{"formula": "ordered AlSe0.625S0.375", "sg": "Pm", "xc": "PBE+D3(BJ)", "energy of formation [eV per atom]": -0.8}